First-principles data

* amorphous Si77Al23 oxide: r²SCAN with HSE06's shift (remark: a learned potential made the glass) calculated optical gap E_opt from Tauc extrapolation 6.763 eV, RI at 633 nm 1.508
* a-Ge₃₀Se₃₆Te₃₄: r²SCAN with HSE06's shift (remark: a learned potential made the glass; this method failed a lab check: Tauc gap, between like materials) calculated optical gap E_opt from Tauc extrapolation 0.989 eV
* a-As₉Ge₁₁P₁₂Se₆₈: r²SCAN with HSE06's shift (remark: a learned potential made the glass; this method failed a lab check: Tauc gap, between like materials) calculated optical gap E_opt from Tauc extrapolation 1.482 eV
* a-As₄₂Se₃₅Te₂₃: r²SCAN with HSE06's shift (remark: a learned potential made the glass; this method failed a lab check: Tauc gap, between like materials) calculated optical gap E_opt from Tauc extrapolation 1.090 eV